Simulation summary

r²SCAN+rVV10 gives ReOCl4 (I4) a density of 4.11 g/cm³, an energy above competing phases of -34 meV/atom and a cohesive energy of 3.75 eV/atom. In experiments on ReOCl4 (phase not stated), the density is 3.76 g/cm³.

DFT-r2SCAN gives Sr2CaUO6 (P21/c) a density of 5.98 g/cm³, an energy above competing phases of -18 meV/atom and a cohesive energy of 6.21 eV/atom.

DFT-r2SCAN predicts that Sm7Rh3 (P6_3mc) has a density of 8.34 g/cm³ and a states at Fermi level of 0.91 per eV per atom.

DFT-r2SCAN gives Li2CdSiO4 (P-42m) a density of 4.05 g/cm³, an energy above competing phases of 76 meV/atom and a cohesive energy of 4.85 eV/atom.

DFT-PBE gives ordered Cs0.5Rb0.5Au (I4_1/amd) a density of 5.26 g/cm³, an energy above competing phases of 14 meV/atom and a cohesive energy of 2.18 eV/atom.

DFT-r2SCAN gives YRuGe (P-62m) a density of 7.93 g/cm³, a cohesive energy of 5.51 eV/atom and a states at Fermi level of 0.303 per eV per atom.

DFT-PBE predicts that CrV4N5 (Amm2) has a density of 6.38 g/cm³, an energy above competing phases of -1 meV/atom, a cohesive energy of 6.25 eV/atom and a states at Fermi level of 0.31 per eV per atom.

DFT-PBE gives GdPdAl2 (Cmcm) a density of 6.78 g/cm³, an energy above competing phases of -4 meV/atom, a cohesive energy of 4.34 eV/atom and a states at Fermi level of 0.53 per eV per atom.

DFT-PBEsol predicts that fluorite-type ScH2 (Fm-3m) has a density of 2.96 g/cm³ and a states at Fermi level of 0.23 per eV per atom. Experiment gives it a density of 2.851 g/cm³ (CaF2 type, 298 K).

vdW-DF3-opt2 predicts that TlNbOBr4 (C2) has a density of 5.59 g/cm³ and an energy above competing phases of -22 meV/atom.

r²SCAN+U gives KMnBr3 (Pnma) a density of 3.82 g/cm³ and an energy above competing phases of -10 meV/atom. In experiments on it, the density is 3.85 g/cm³ (NH4CdCl3 type, powder, 298 K, pycnometry).

DFT-r2SCAN gives Ni8H (Fm-3m) a density of 9.05 g/cm³, an energy above competing phases of 29 meV/atom, a cohesive energy of 4.37 eV/atom and a states at Fermi level of 1.29 per eV per atom.